DFT results

| Crystal | System | Method | Remark | d_min(Ag–F), q = +2 [Å] | d_min(Ag–F), q = +1 [Å] | d_min(Ag–Mg), q = -1 [Å] |
|---|---|---|---|---|---|---|
| rutile MgF2 | interstitial silver | r²SCAN | the guest may have taken a host atom's site | 2.00 | 2.16 | 2.44 |